First-principles data

O vacancy decorated with 2 H atoms close to the a-Al2O3/bixbyite-In2O3(001) interface, in the bixbyite In2O3 region, d = 0.0 Å from interface 1 / TASK (remark: one site in one model; shallow levels aren't counted; the passivant doesn't stay bonded at the defect; a nearby site is lower; a lower state of another sort isn't counted; its depth differs with its charge) / lowest-energy charge state when the Fermi level lies at the valence band edge of bixbyite In2O3 4 e / thermodynamically stable charge state q at EF = Ec of bixbyite In2O3 0.00 e